formula  space group  case  theory  remark  result
GeMn₃  Pm-3m  Pt_Ge defect, 1 in 8  LDA  -  density of states N(E) averaged over approximately EF ± 0.4 eV 1.251 states/eV per atom; spin polarization near EF 37.40 %; M_tot per cell 34.01 μ_B; maximum local spin moment 1.625 μ_B
MgPd4In3  I4/mmm  -  r2SCAN  -  density of states N(E) averaged over approximately EF ± 0.4 eV 0.326 states/eV per atom
HfIr₂Sc₂  P-3m1  -  HSE06  -  density of states N(E) averaged over approximately EF ± 0.4 eV 0.516 states/eV per atom
Rh3Co7  P-6m2  Ni substituting for Rh (site 1 of 2), 16.7% Ni  HSE06  -  density of states N(E) averaged over approximately EF ± 0.4 eV 0.378 states/eV per atom; spin polarization near EF -28.06 %; M_tot per cell 29.49 μ_B; maximum local spin moment 2.166 μ_B
BaCu2In  R-3m  Sn substituting for In, 1 in 8  HSE06  -  density of states N(E) averaged over approximately EF ± 0.4 eV 0.419 states/eV per atom
Pt9CuSn2  P4/mmm  -  HSEsol  -  density of states N(E) averaged over approximately EF ± 0.4 eV 0.530 states/eV per atom
Mo₃Se₇TaTe  P3m1  V_Mo (q = 0) defect (site 3 of 3), 36-atom cell  HSE06  -  density of states N(E) averaged over approximately EF ± 0.4 eV 0.363 states/eV per atom
Ca₅HSn₃  Fmmm  -  TASK  -  density of states N(E) averaged over approximately EF ± 0.4 eV 0.433 states/eV per atom
C₂GaSeTi₄  P-6m2  substitutional vanadium impurity at the titanium site (site 2 of 2), 1 in 16  mBEEF  -  density of states N(E) averaged over approximately EF ± 0.4 eV 0.337 states/eV per atom
Si₅Sn  P3m1  Si_Sn (q = 0) defect (site 1 of 2), 36-atom cell  PBEsol  -  density of states N(E) averaged over approximately EF ± 0.4 eV 0.102 states/eV per atom
Sn₂Sr₃Zn₂  C2/m  Ca_Sr defect (12-fold site), 1 in 15  HSE06  -  density of states N(E) averaged over approximately EF ± 0.4 eV 0.344 states/eV per atom
Si₂Zr  C2/c  Sr_Zr defect, 1 in 10  HSE06  -  density of states N(E) averaged over approximately EF ± 0.4 eV 0.161 states/eV per atom
CoRh₂Sc₄Zn  R-3m  Ti_Sc defect (next to 1 Co, 4 Rh, 6 Sc and 3 Zn), 1 in 16  MS0  -  density of states N(E) averaged over approximately EF ± 0.4 eV 0.499 states/eV per atom
TiNb4TaC6  P1  neutral Nb vacancy (site 4 of 4), 36-atom cell  mBEEF  -  density of states N(E) averaged over approximately EF ± 0.4 eV 0.290 states/eV per atom
N₅Nb₃V₂  P-6m2  As_N defect (next to 3 Nb and 3 V), 1 in 20  rev-vdW-DF2  -  density of states N(E) averaged over approximately EF ± 0.4 eV 0.234 states/eV per atom
Cu₃MgZn₉  P-1  Mg_Zn (q = 0) defect (14-fold site), 26-atom cell  AM05  -  density of states N(E) averaged over approximately EF ± 0.4 eV 0.287 states/eV per atom
Ge₅Hf₁₀Mo  C2/m  close pair  HISS  -  density of states N(E) averaged over approximately EF ± 0.4 eV 0.423 states/eV per atom
PdTa  P4/nmm  -  LDA  -  density of states N(E) averaged over approximately EF ± 0.4 eV 0.633 states/eV per atom
STi  P6₃/mmc  Au_Ti defect, 1 in 18  PBEsol  -  density of states N(E) averaged over approximately EF ± 0.4 eV 0.602 states/eV per atom
hexagonal close-packed Ti  -  La_Ti defect, 1 in 36  r2SCAN+SOC  -  density of states N(E) averaged over approximately EF ± 0.4 eV 1.179 states/eV per atom
B₅Cr₂Ir₃  Imm2  Ir_Cr (q = 0) defect, 50-atom cell  PBEsol  -  density of states N(E) averaged over approximately EF ± 0.4 eV 0.487 states/eV per atom
Nb3WSe8  -  neutral Se vacancy (site 3 of 4) in a sheet, 36-atom cell  r2SCAN  -  density of states N(E) averaged over approximately EF ± 0.4 eV 0.390 states/eV per atom
Ba₂O₆RuSc  Fm-3m  Eu_Ba defect, 1 in 6  r2SCAN  not the ground state  density of states N(E) averaged over approximately EF ± 0.4 eV 0.200 states/eV per atom; spin polarization near EF -11.30 %; M_tot per cell 15.08 μ_B; maximum local spin moment 6.276 μ_B
monoclinic C₅Nb₆  -  -  HSE06  -  density of states N(E) averaged over approximately EF ± 0.4 eV 0.284 states/eV per atom